compound	space group	system	functional	result
InScN2	P-3m1	on the lattice of GaScN2	r²SCAN+rVV10	bulk modulus 288 GPa
Ba₆Re₂N₆O	#148	+1.6% biaxial strain parallel to (0001)	SOGGA	density of states within about 0.4 eV of the Fermi level 0.548 states/eV per atom; largest spin moment on one atom 0.000 μB